Calculated properties

transition-state theory on ωB97M-V//r²SCAN+rVV10 run on clean a-HfO2 surface, reaction Ru(tmm)(CO)3 → Ru(tmm)(CO)2* + CO (Ru(tmm)(CO)3 = tricarbonyl(trimethylenemethane)ruthenium) at a full inhibitor layer of aniline (bound by aniline → C6H6N* + H*; 1.7 per nm²), 1.19 nm² cell, gas at 10 Pa (remark: not checked against measurements; an unconfirmed saddle; one patch of a glass that a learned potential made; with estimated vibrations) finished: log10 of the site-normalised net rate (s⁻¹) at 150 °C, parallel reactions not considered = -13.4, log10 of the site-normalised net rate (s⁻¹) at 250 °C, parallel reactions not considered = -11.0, log10 of the site-normalised net rate (s⁻¹) at 350 °C, parallel reactions not considered = -9.4